Calculated properties

We ran r2SCAN shifted to the HSE06 gap on IMg<sub>3</sub>O<sub>6</sub> [R-3] and found that its n<sub>∞</sub> is 1.95, its ε<sub>∞</sub> is 3.80, its n at 589 nm is 2.04, its zero-frequency electronic birefringence Δn(0) is 0.035, its Δn at 589 nm is 0.010 and its photon energy at which the direct absorption coefficient reaches 1 μm⁻¹ is 2.79 eV.
When Br<sub>3</sub>CsLi<sub>2</sub> [Pbcn] is calculated with r2SCAN+rVV10 shifted to the HSE06 gap, the n<sub>∞</sub> is 1.69, the ε<sub>∞</sub> is 2.84, the n at 589 nm is 1.71, the zero-frequency electronic birefringence Δn(0) is 0.005, the Δn at 589 nm is 0.005 and the Abbe number V<sub>d</sub> is 39.